beta-tritin tetranitride; SevenNet-0 (machine-learned potential); frequency of the lowest Γ-point optical mode (negative values denote imaginary frequencies): 54.11 cm⁻¹
InGaAsSb (space group Pmm2), substitutional Si impurity at the Ga site (Si<sub>Ga</sub>), 1 out of 8; r2SCAN+rVV10; calculated ε(lowest unoccupied) − ε(highest occupied): 0.000 eV
Ba2Bi2O2Se3 (space group C2/m); SevenNet-l3i5 (machine-learned potential) (remark: without LO-TO splitting); highest-frequency Γ mode without LO–TO splitting: 514 cm⁻¹
ThCr2Si2-type BaRu<sub>2</sub>As<sub>2</sub> (space group I4/mmm), neutral Ba vacancy defect (v<sub>Ba</sub>), 25-atom cell, μ<sub>i</sub> = μ<sub>i</sub>(pure element); PET-MAD-S 1.6 (machine-learned potential); formation enthalpy: 3.48 eV
Ba2SrTi3O9 (space group P4mm), neutral Ti vacancy (site 2 of 3), 30-atom cell, from the pure elements; LDA; formation enthalpy: 15.60 eV
lead cadmium telluride PbCdTe<sub>2</sub> (space group R-3m), (11-20) surface, thickness t = 8.7 Å; LDA; surface formation energy: 0.38 J m-2
ordered Na<sub>0.5</sub>Li<sub>0.5</sub>Cl (space group P4/mmm); PBE (remark: doubtful: it includes the strain energy of another functional's geometry); E<sub>form</sub>: -1.79 eV atom⁻¹
CuIn2Al3O8 (space group P1), Ga substituting for In (site 2 of 2), 1 in 4; r2SCAN (remark: doubtful); DOS within ~0.4 eV of E<sub>F</sub>: 0.021 states/eV per atom
InSb, (110) film, about 11 Å thick, with As for the outermost Sb; LDA; avg. NN distance r<sub>NN</sub>: 2.705 angstrom; separation of the outermost nuclei along the surface normal: 9.197 angstrom; substituent–host nearest-neighbor distance in the film: 2.629 angstrom
lanthanum scandium indium oxide La<sub>4</sub>Sc<sub>3</sub>InO<sub>12</sub> (space group P-1); MACE-MPA-0+D3(BJ) (machine-learned potential); E<sub>form</sub>: -3.54 eV atom⁻¹
ZrCl<sub>4</sub> (zirconium chloride) (space group P2/c); PBE+D3(BJ) (remark: doubtful); hole conductivity effective mass (directional harmonic mean): 1.854 m_e
ordered In<sub>0.5</sub>Ga<sub>1.5</sub>O<sub>3</sub> (space group R3), neutral interstitial F (F<sub>i</sub>), 40-atom cell, μ<sub>i</sub> = μ<sub>i</sub>(pure element); PBEsol; formation enthalpy: 1.73 eV
A15 Nb3Al (space group Pm-3n); LDA; average volume per atom: 16.6 Å³ per atom
Cd<sub>2</sub>Hg<sub>2</sub>SeTe<sub>3</sub>(11-20) slab (space group R3m), thickness t = 11.6 Å; r2SCAN; avg. NN distance r<sub>NN</sub>: 2.733 angstrom; height difference between the highest and lowest nuclei in the film: 9.744 angstrom; shortest interatomic contact: 2.593 angstrom
Ta<sub>2</sub>O<sub>5</sub> (ditantalum pentoxide) (space group Cmmm), (010) surface, thickness t = 19.4 Å; r2SCAN+rVV10; E<sub>vac</sub> − E<sub>CBM</sub>: 4.49 eV; vs experimental value: Ta2O5 (phase not stated): electron affinity 3.2 eV
rutile-type ruthenia(001) slab, thickness t = 7.7 Å; PBE; electron work function: 4.25 eV; vs experimental value: RuO2 (P42/mnm): work function 4.8 eV
Hf<sub>2</sub>Mo<sub>2</sub>CN(100) slab (space group Cmmm), thickness t = 3.5 Å; PBE; electron work function: 3.93 eV
hcp aluminium(11-20) slab, thickness t = 9.9 Å; LDA; electron work function: 4.11 eV; vs experimental value: Al (phase not stated): work function 4.28 eV (electrode, literature value used for barrier calculation)
2H-niobium(IV) selenide; r2SCAN+D3(BJ); lattice parameter a: 3.461 angstrom; length of lattice vector c: 12.57 angstrom; vs experimental value: a = 3.44 Å
WMoGeSi3 (space group Amm2), neutral W-on-Ge antisite, 36-atom cell; PBE; DOS within ~0.4 eV of E<sub>F</sub>: 0.266 states/eV per atom
platinum bismuth antimonide PtBiSb (space group R3), substitutional In impurity at the Sb site (In<sub>Sb</sub>) (site 2 of 2), 1 out of 8; PBEsol; lattice parameter a: 9.343 angstrom; length of lattice vector c: 11.39 angstrom; mean dopant–neighbour distance over the 4 closest atoms: 2.763 angstrom; relative variation of the volume per atom: 0.179 %
ordered Mg<sub>0.5</sub>Zn<sub>0.5</sub>O (space group Pmn2<sub>1</sub>), subjected to +1% equibiaxial strain parallel to (001), a {100} plane of the underlying tetragonal lattice; PBEsol; lattice parameter a: 3.301 angstrom; length of lattice vector b: 5.527 angstrom; length of lattice vector c: 5.453 angstrom
RbTiPBr<sub>2</sub>(11-20) slab (space group P-6m2), thickness t = 8.4 Å; PBE; E<sub>vac</sub> − E<sub>CBM</sub>: 4.00 eV
Bi<sub>2</sub>InSbS<sub>2</sub>Te<sub>4</sub>, atomically thin sheet; r2SCAN (remark: doubtful); E<sub>vac</sub> − E<sub>CBM</sub>: 4.36 eV
tantalum indium sulfide TaInS<sub>2</sub> (space group P-6m2), (11-20) surface, thickness t = 4.9 Å; PBEsol; electron work function: 4.27 eV
CsSrBr<sub>3</sub> (cesium strontium bromide) (space group Pnma), (100) surface, thickness t = 8.4 Å; PBE+D4; ionization energy: 6.50 eV
LuScPt2Bi2 (space group R3m); PET-OMAD-S (machine-learned potential); E<sub>form</sub>: -0.95 eV atom⁻¹
TaWS<sub>2</sub>Se<sub>2</sub> (space group P3m1), substitutional I impurity at the Se site (I<sub>Se</sub>) (next to 3 W), 1 out of 8; PBE+D3(BJ) (remark: doubtful: the average over energy may be far from the value at the Fermi level itself, and can even change the other way); DOS within ~0.4 eV of E<sub>F</sub>: 0.349 states/eV per atom
MgCoGeO<sub>4</sub> (space group Imma); HSE06 (remark: doubtful); calculated largest E<sub>g</sub> near the Fermi energy: 3.270 eV
AuIn (space group Pm); PBEsol; E<sub>form</sub>: -0.14 eV atom⁻¹; vs experimental value: AuIn (phase not stated): formation enthalpy -10.8 kcal/mol (298.15 K)
Pt<sub>2</sub>S<sub>2</sub>SeTe (space group P3m1), substitutional P impurity at the S site (P<sub>S</sub>) (site 2 of 2), 1 out of 8; SevenNet-0 (machine-learned potential) (remark: doubtful: it includes the strain energy of another functional's geometry); ΔE<sub>sub</sub>: 0.20 eV
rock-salt NaCl (space group Fm-3m); GW (G0W0 from PBE); calculated energy gap: 8.02 eV; vs experimental value: band gap 8.5 eV (NaCl structure, approximate value)